According to LAK on r²SCAN geometries, an O atom (bonded to 1 In, 1 Ga and 1 Zn; 2.71 Å from the defect) at an O vacancy holding one H (charge +1; as H on metal; the missing O was bonded to 1 In, 1 Ga and 2 Zn; nearest metals Ga at 1.9 Å, Zn at 2.0 Å, In at 2.3 Å, Zn at 2.6 Å and Ga at 3.5 Å) in amorphous InGaZnO4 of low density (5.53 g/cm³) (remark: such values missed their lab check; a learned potential made the glass) has a quadrupole coupling C_Q of ¹⁷O of 5.34 MHz.
According to DFT (PBEsol), rutile-structured TiO2 ((100) film at +3% biaxial strain, space group Pnn2, the ideal rutile cell's axes) (remark: not checked against measurements; undoped rutile TiO2 comes out much too soft) has a mean polar displacement of Ti along a of 0.000 Å, a mean polar displacement of Ti along b of 0.000 Å and a mean polar displacement of Ti along c of 0.155 Å.
According to rev-vdW-DF2, the reaction Ir(acac)3* → Ir(acac)2* + acac* on Ir(111) precovered with 3.7 NH per nm² (1.61 nm² cell, acac: acetylacetonate) (remark: this method missed its lab check on clean surfaces' barriers; the search may have missed a lower arrangement of the layer; the clean surface was searched harder than the layer; it binds differently on the clean surface; the clean surface's value is doubtful) has an energy of the transition state less that on the clean surface, both relative to the gas of 1.20 eV.
According to PBE0-D3(BJ)//ωB97X-D3(BJ), the gas-phase dissociation SnMe(CF3) → Sn(CF3) + CH3 (remark: not checked against measurements) has a bond dissociation energy at 0 K of 2.36 eV.
According to r²SCAN+rVV10, a wurtzite GaN(0001) capacitor with short-circuited Ni(111) electrodes (8 cation planes thick, fcc Ni strained to fit the film, abrupt single-domain model, planes counted from the interface that the polarization points away from) (remark: not checked against measurements) has a density of states at the Fermi level in cation plane 1 of 0.019 per eV per cation, a density of states at the Fermi level in cation plane 2 of 0.0025 per eV per cation, a density of states at the Fermi level in cation plane 3 of 0.00041 per eV per cation, a density of states at the Fermi level in cation plane 4 of 0.00020 per eV per cation, a density of states at the Fermi level in cation plane 5 of 0.00066 per eV per cation and a density of states at the Fermi level in cation plane 6 of 0.0034 per eV per cation.
According to r²SCAN + a Boltzmann size-effect model, YNi2Si2 (I4/mmm) ((110) top surface, current in that plane and perpendicular to [1-11], single crystal with fully diffuse surfaces) (remark: not checked against measurements; its bulk resistivity comes from a calculation that missed its lab check) has a thin-film resistivity at 295 K (5 nm thick) of 27.5 μΩ cm, a thin-film resistivity at 295 K (10 nm thick) of 23.1 μΩ cm and a thin-film resistivity at 295 K (20 nm thick) of 20.7 μΩ cm.
At the r²SCAN+rVV10 level, the reaction N-H* + Ru(tmm)(CO)3 → N-Ru(CO)3(tmm·H)* (Ru(tmm)(CO)3 = tricarbonyl(trimethylenemethane)ruthenium) at a full inhibitor layer of benzotriazole (bound by benzotriazole + NH2* → C6H4N3* + NH3; 3.4 per nm²) on amorphous Si3N4 with surface densities of 4.3 NH2 and 4.3 NH per nm² (1.16 nm² cell) (remark: not checked against measurements; its edge-sharing tetrahedra may be unusually reactive; one patch of a glass that a learned potential made; the slab has a lower form) shows a reaction energy (from the separated reactants to the adsorbed products) of 1.74 eV.
According to scalar-relativistic r²SCAN, an isolated system of one neutral chlorine atom and one neutral zirconium atom (lowest electronic state found, spin-unrestricted) has a net number of unpaired spins (0.6 Å apart) of 1, a net number of unpaired spins (0.7 Å apart) of 1, a net number of unpaired spins (0.8 Å apart) of 1, a net number of unpaired spins (0.9 Å apart) of 1, a net number of unpaired spins (1 Å apart) of 3 and a net number of unpaired spins (1.1 Å apart) of 1.
At the DFT (r2SCAN) level, an In atom (bonded to 5 O; 3.41 Å from the defect) at interstitial H (charge +1; as a hydroxyl; nearest metals Ga at 2.5 Å, Zn at 2.6 Å, Zn at 2.6 Å, Zn at 2.7 Å and Zn at 2.7 Å) in amorphous oxide with a metal composition of In:Ga:Zn = 1:3:2 (remark: such values missed their lab check, which had only other elements; a learned potential made the glass) shows a quadrupole coupling C_Q of ¹¹⁵In of 329 MHz and a field-gradient asymmetry η of 0.49.
At the DD-r²SCAN level, interstitial C in alpha-Al2O3 (R-3c) (net spin 1 μB at charge -1 and 0 μB at charge -2) (remark: such values missed their lab check) shows an emission width at 0 K (electron capture at charge -1) of 0.70 eV and an emission width at 0 K (hole capture at charge -2) of 0.68 eV.
According to r²SCAN+rVV10, the reaction O-[C3H9Si]* + MoO2Cl2 → O-MoOCl2(O[C3H9Si])* at a full inhibitor layer of (dimethylamino)trimethylsilane (bound by SiMe3(NMe2) + H* → SiC3H9* + C2H7N; 3.4 per nm²), less one molecule per cell, on Si(100)-(2×1), with one OH and one H on each dimer, and every OH on the same side of the row (1.18 nm² cell) has a reacting Si-O distance at the transition state (shorter of two) of 1.95 Å, a reacting Si-O distance at the transition state (longer of two) of 2.02 Å and a reacting Mo-O distance at the transition state of 2.14 Å.
At the LAK + Boltzmann transport with a constant relaxation time level, SrNiGe (Pnma) (r2SCAN structure, axes b < a < c) (remark: the same calculation in r2SCAN missed its lab check on Hall coefficients for a constant mean free path; so anisotropic that a polycrystal's value can lie far from the mean) shows an ordinary weak-field Hall coefficient at 295 K (negative if electron-like) (field along a) of -0.632 ×10⁻¹⁰ m³/C, an ordinary weak-field Hall coefficient at 295 K (negative if electron-like) (field along b) of -1.25 ×10⁻¹⁰ m³/C, an ordinary weak-field Hall coefficient at 295 K (negative if electron-like) (field along c) of -3.48 ×10⁻¹⁰ m³/C and an ordinary weak-field Hall coefficient at 295 K (negative if electron-like) (averaged over directions) of -1.78 ×10⁻¹⁰ m³/C.
At the harmonic transition-state theory on r²SCAN+rVV10//rev-vdW-DF2 level, the reaction RuCp2* → Ru(cyclo[CCHCHCHCH])(Cp)* + H* on Ru(0001) precovered with 1.3 (Cp) per nm² (1.59 nm² cell) (remark: the same calculation in rev-vdW-DF2 missed its lab check on clean surfaces' barriers; any barrier to entering the layer is left out; may be too fast, as any rise to the separated fragments isn't counted) shows a log10 of the reaction probability per collision from the gas (300 °C, if the layer doesn't block it) of 0.0.
According to optB88-vdW//rev-vdW-DF2, the TaCl* + H* → Ta* + HCl* step on the Si-terminated (10-12) facet of TaSi2 (remark: this method puts whole depositions too far uphill) has a reaction energy (each species adsorbed separately) of 2.70 eV.
According to hybrid DFT (HSE06), the N(i) defect in ordered Hf0.5Zr0.5O2 (Cmmm) (with the pure elements as reservoirs) (remark: a lower state may be missing; not checked against measurements) has a formation energy with Fermi level in mid gap of 4.18 eV, a most stable charge with Fermi level in mid gap of -1 e, a formation energy with Fermi level at valence band top (charge +3) of -0.51 eV, a formation energy with Fermi level at valence band top (charge +2) of 0.93 eV, a formation energy with Fermi level at valence band top (charge +1) of 2.80 eV and a formation energy with Fermi level at valence band top (charge 0) of 4.70 eV.
According to B2GP-PLYP-D3(BJ)//ωB97X-D3(BJ), the gas-phase dissociative electron attachment e⁻ + Sn(nBu)Cl3 → Sn(nBu)Cl2 + Cl⁻ (remark: not checked against measurements) has a thermochemical threshold energy at 0 K of 0.23 eV.